formation of GeCl and HCl from GeCl$_{2}$ and a free H atom via gas-phase abstraction
functional: transition-state theory with Eckart tunneling on ωB97M-V//ωB97X-D3(BJ)
remark: overstated, as the saddle lies below the reactants; the pair may be trapped as a complex
log10(k$_{∞}$/cm³ molecule⁻¹ s⁻¹) at 100 °C: -9.8
log10(k$_{∞}$/cm³ molecule⁻¹ s⁻¹) at 200 °C: -9.9
log10(k$_{∞}$/cm³ molecule⁻¹ s⁻¹) at 300 °C: -10.0
log10(k$_{∞}$/cm³ molecule⁻¹ s⁻¹) at 400 °C: -10.0

gas-phase reaction HfCpCl3 + cyclo[OSiH2OSiH2OSiH2OSiH2] → Hf(OSiH2OSiH2OSiH2OSiH2Cl)CpCl2, second reactant: a molecular model of a siloxane ring of four Si; surface modeled: silica
functional: transition-state theory with Eckart tunneling on PW6B95-D3(BJ)//ωB97X-D3(BJ)
remark: not checked against measurements; part of the path wasn't followed, so the barrier may be higher
log10(k$_{∞}$/cm³ molecule⁻¹ s⁻¹) at 100 °C: -24.9
log10(k$_{∞}$/cm³ molecule⁻¹ s⁻¹) at 200 °C: -23.3
log10(k$_{∞}$/cm³ molecule⁻¹ s⁻¹) at 300 °C: -22.2
log10(k$_{∞}$/cm³ molecule⁻¹ s⁻¹) at 400 °C: -21.4

gas-phase reaction MoOF4 + cyclo[OSiH2OSiH2] → MoO(OSiH2OSiH2F)F3, second reactant: a molecular model of a siloxane ring of two Si; surface modeled: silica
functional: transition-state theory with Eckart tunneling on PW6B95-D3(BJ)//ωB97X-D3(BJ)
remark: not checked against measurements; overstated, as the saddle lies below the reactants
log10(k$_{∞}$/cm³ molecule⁻¹ s⁻¹) at 100 °C: -10.5
log10(k$_{∞}$/cm³ molecule⁻¹ s⁻¹) at 200 °C: -11.3
log10(k$_{∞}$/cm³ molecule⁻¹ s⁻¹) at 300 °C: -11.8
log10(k$_{∞}$/cm³ molecule⁻¹ s⁻¹) at 400 °C: -12.1

gas-phase protolysis MoH2Cp2 + HI → MoHCp2I + H2
functional: transition-state theory with Eckart tunneling on PW6B95-D3(BJ)//ωB97X-D3(BJ)
remark: the same calculation in ωB97M-V missed its lab check on rates
log10(k$_{∞}$/cm³ molecule⁻¹ s⁻¹) at 100 °C: -21.5
log10(k$_{∞}$/cm³ molecule⁻¹ s⁻¹) at 200 °C: -19.7
log10(k$_{∞}$/cm³ molecule⁻¹ s⁻¹) at 300 °C: -18.5
log10(k$_{∞}$/cm³ molecule⁻¹ s⁻¹) at 400 °C: -17.6

gas-phase reaction IrF$_{6}$ + HI → IrF$_{5}$I + HF
functional: transition-state theory with Eckart tunneling on PW6B95-D3(BJ)//ωB97X-D3(BJ)
remark: the same calculation in ωB97M-V missed its lab check on rates; overstated, as the saddle lies below the reactants; strong spin-orbit coupling is left out
log10(k$_{∞}$/cm³ molecule⁻¹ s⁻¹) at 100 °C: -12.4
log10(k$_{∞}$/cm³ molecule⁻¹ s⁻¹) at 200 °C: -12.3
log10(k$_{∞}$/cm³ molecule⁻¹ s⁻¹) at 300 °C: -12.1
log10(k$_{∞}$/cm³ molecule⁻¹ s⁻¹) at 400 °C: -12.0

gas-phase formation of Rh(CH$_{2}$CHCH$_{2}$)$_{2}$Cl and SiCl$_{3}$CH$_{2}$CHCH$_{2}$ from Rh(CH$_{2}$CHCH$_{2}$)$_{3}$ and SiCl$_{4}$ via ligand exchange
functional: transition-state theory with Eckart tunneling on PBE0-D3(BJ)//ωB97X-D3(BJ)
remark: not checked against measurements; part of the path wasn't followed, so the barrier may be higher
log10(k$_{∞}$/cm³ molecule⁻¹ s⁻¹) at 100 °C: -29.8
log10(k$_{∞}$/cm³ molecule⁻¹ s⁻¹) at 200 °C: -26.8
log10(k$_{∞}$/cm³ molecule⁻¹ s⁻¹) at 300 °C: -24.8
log10(k$_{∞}$/cm³ molecule⁻¹ s⁻¹) at 400 °C: -23.4

Cu + CH$_{3}$Cl product channel of the gas-phase CuCl + CH$_{3}$ reaction
functional: transition-state theory with Eckart tunneling on r²SCAN-D4//ωB97X-D3(BJ)
remark: not checked against measurements; the pair may be trapped as a complex
log10(k$_{∞}$/cm³ molecule⁻¹ s⁻¹) at 100 °C: -15.5
log10(k$_{∞}$/cm³ molecule⁻¹ s⁻¹) at 200 °C: -14.8
log10(k$_{∞}$/cm³ molecule⁻¹ s⁻¹) at 300 °C: -14.4
log10(k$_{∞}$/cm³ molecule⁻¹ s⁻¹) at 400 °C: -14.1

the gas-phase reaction Al(CH3CH(CH3)O)(CH3)2 + SiH(NH2)3 → AlH(CH3CH(CH3)O)(CH3) + Si(CH3)(NH2)3, second reactant: a molecular model of a hydride on nitride; surface modeled: silicon nitride
functional: transition-state theory with Eckart tunneling on ωB97M-V//ωB97X-D3(BJ)
remark: not checked against measurements; the pair has a much lower bound form, so the molecule may stay on the site instead; another of the model's groups binds in the highest saddle, which may lie too low
log10(k$_{∞}$/cm³ molecule⁻¹ s⁻¹) at 100 °C: -24.1
log10(k$_{∞}$/cm³ molecule⁻¹ s⁻¹) at 200 °C: -22.8
log10(k$_{∞}$/cm³ molecule⁻¹ s⁻¹) at 300 °C: -21.9
log10(k$_{∞}$/cm³ molecule⁻¹ s⁻¹) at 400 °C: -21.3

the gas-phase ligand exchange BF3 + BCl3 → BClF2 + BCl2F
functional: transition-state theory with Eckart tunneling on CCSD(T)//ωB97X-D3(BJ)
remark: not checked against measurements
log10(k$_{∞}$/cm³ molecule⁻¹ s⁻¹) at 100 °C: -24.4
log10(k$_{∞}$/cm³ molecule⁻¹ s⁻¹) at 200 °C: -22.2
log10(k$_{∞}$/cm³ molecule⁻¹ s⁻¹) at 300 °C: -20.8
log10(k$_{∞}$/cm³ molecule⁻¹ s⁻¹) at 400 °C: -19.8

gas-phase reaction Ru(C2H5)Cp(CO) + Si(OH)(NH2)3 → RuH(OSi(NH2)3)(C2H5)Cp(CO), second reactant: a molecular model of a silanol on nitride; surface modeled: silicon nitride
functional: transition-state theory with Eckart tunneling on r²SCAN-D4//ωB97X-D3(BJ)
remark: not checked against measurements
log10(k$_{∞}$/cm³ molecule⁻¹ s⁻¹) at 100 °C: -24.7
log10(k$_{∞}$/cm³ molecule⁻¹ s⁻¹) at 200 °C: -23.0
log10(k$_{∞}$/cm³ molecule⁻¹ s⁻¹) at 300 °C: -21.8
log10(k$_{∞}$/cm³ molecule⁻¹ s⁻¹) at 400 °C: -20.9

gas-phase reaction Ir(CH$_{2}$CHCH$_{2}$)(CO)$_{3}$ + N$_{2}$H$_{4}$ → Ir(NH$_{2}$NH)(CO)$_{3}$ + CH$_{3}$CHCH$_{2}$
functional: transition-state theory with Eckart tunneling on r²SCAN-D4//ωB97X-D3(BJ)
remark: the same calculation in ωB97M-V missed its lab check on rates
log10(k$_{∞}$/cm³ molecule⁻¹ s⁻¹) at 100 °C: -19.1
log10(k$_{∞}$/cm³ molecule⁻¹ s⁻¹) at 200 °C: -18.3
log10(k$_{∞}$/cm³ molecule⁻¹ s⁻¹) at 300 °C: -17.6
log10(k$_{∞}$/cm³ molecule⁻¹ s⁻¹) at 400 °C: -17.1

gas-phase reaction MoO$_{2}$Br$_{2}$ + N$_{2}$H$_{4}$ → MoO$_{2}$(NH$_{2}$NH)Br + HBr
functional: transition-state theory with Eckart tunneling on ωB97M-V//ωB97X-D3(BJ)
remark: this method missed its lab check on rates
log10(k$_{∞}$/cm³ molecule⁻¹ s⁻¹) at 100 °C: -16.4
log10(k$_{∞}$/cm³ molecule⁻¹ s⁻¹) at 200 °C: -16.2
log10(k$_{∞}$/cm³ molecule⁻¹ s⁻¹) at 300 °C: -16.0
log10(k$_{∞}$/cm³ molecule⁻¹ s⁻¹) at 400 °C: -15.8